rhombohedral FeBO₃(0001)/trigonal SrMg₂Bi₂(0001) junction | r2SCAN+rVV10 | work of separation (WoS): 1.36 J/m2 | shortest distance across the interface: 1.97 Å | interface dipole: 2.56 eV
Fm-3m Au(111) on I4/mmm TiAl3(101) | r2SCAN+rVV10 | work of separation (WoS): 3.17 J/m2 | shortest distance across the interface: 2.45 Å | CPD: 0.81 eV
Fm-3m TaN(100) on Ccce AuSn4(010) | r2SCAN+rVV10 | work of separation (WoS): 1.08 J/m2 | shortest distance across the interface: 2.53 Å | CPD: -1.21 eV
Co-for-Ti substitution at the TiSi₂(111)/Si(001) interface, TiSi₂ in the C54 phase, 1.12×10¹⁴ per cm² | HSE06 hybrid DFT (remark: an idealized interface; the same calculation in r2SCAN failed its lab check) | n-type Schottky barrier ΦBn: 0.65 eV | SBH for holes: 0.50 eV
monolayer SnS₂ contacted by Cu₃Au(111) | r2SCAN+rVV10 with HSE06 band edges (remark: the sheet didn't stay whole; this method failed a lab check: a barrier's change between two contacts, against spectra) | Schottky barrier height for electrons: 0.222 eV | Schottky barrier height for holes: 2.241 eV
NaTaO3/SrHf0.5Ti0.5O3 on SrTiO3(001) | a dielectric-dependent hybrid+SOC (remark: this method failed a lab check: barrier for electrons) | conduction band offset ΔEc (positive if lower in the first layer): 0.486 eV
cubic Fe₃Si(110)/tetragonal Tb₂O₂Te(103) junction | r2SCAN+rVV10 (remark: this method failed a lab check: work of separation) | work of separation (WoS): 1.52 J/m2
hexagonal MoP(101̄1)/tetragonal Ba₃TiS₅(001) junction | r2SCAN+rVV10 | shortest distance across the interface: 2.42 Å | interface dipole: 1.17 eV